thermal ALD of rhodium on Rh(111) with [RhCl(PF₃)₂]2 as the precursor and SiH₄ as the co-reactant (doses: 10 Pa for 2 s then 100 Pa for 10 s, with 5 s purges) was studied in a mean-field microkinetic model on RPBE//rev-vdW-DF2 (worse than guessing on published processes) (remark: this model missed its lab check; some by-products' volatility is assumed; unlimited, CVD-like growth from an endless supply of gas), where its net Rh growth per cycle (300 °C) equals 40 atoms/nm² and its net Rh growth per cycle (400 °C) equals 47 atoms/nm².